Calculated properties

When the reaction cyclo[C(CH2CH3)CH2CH2CH2CH2]* → cyclo[C(CH2CH3)CH2CH2CH2CH]* + H* on Rh(100) is calculated with rev-vdW-DF2, the C-H separation at the saddle point for the dissociating bond is 1.45 angstrom, the imaginary frequency of the transition state (magnitude, rigid slab) is 403 1/cm, the total net Bader charge of the adsorbed species in the TS geometry is 0.03 e and the zero-point energy contribution to the forward activation barrier is -0.10 eV.
When splitting of chemisorbed CH3N(CH2)CH3 into adsorbed CH3N(CH2)CH2 and a hydrogen adatom on Al-terminated Ni2Al3(10-11) is calculated with rev-vdW-DF2, the C-H separation at the saddle point for the dissociating bond is 1.54 angstrom, the imaginary frequency of the transition state (magnitude, rigid slab) is 1389 1/cm, the total net Bader charge of the adsorbed species in the TS geometry is -1.69 e and the zero-point energy contribution to the forward activation barrier is -0.20 eV.
We ran rev-vdW-DF2 on H* elimination from adsorbed Ni(iPr-amd)2 to give Ni(CH3CH(CH2)NC(CH3)NCH(CH3)CH3)(iPr-amd)* on Al/Ni-terminated NiAl(110) precovered with 4.9 C2H5/nm² (1.64 nm² cell, iPr-amd: N,N'-diisopropylacetamidinate) (remark: the barrier may be too high, as the path starts above the reactants' lowest state) and found that its C-H separation at the saddle point for the dissociating bond is 1.72 angstrom, its imaginary frequency of the transition state (magnitude, rigid slab) is 938 1/cm, its total net Bader charge of the adsorbed species in the TS geometry is -0.28 e and its zero-point energy contribution to the forward activation barrier is -0.17 eV.
When the reaction Ir(acac)(CO)2* → Ir(CH3C(O)CC(CH3)O)(CO)2* + H* on Ir(111) precovered with 5.6 NH per nm² (1.61 nm² cell, acac: acetylacetonate) is calculated with rev-vdW-DF2 (remark: the layer has a lower arrangement that the search missed; the barrier may be far too high, as the path may not begin at the reactant's lowest pose; the layer rearranges into a higher form than its reference, and a lower one may exist; the search may have missed a lower arrangement of the layer), the C-H separation at the saddle point for the dissociating bond is 1.47 angstrom, the imaginary frequency of the transition state (magnitude, rigid slab) is 656 1/cm, the total net Bader charge of the adsorbed species in the TS geometry is -0.57 e and the zero-point energy contribution to the forward activation barrier is -0.18 eV.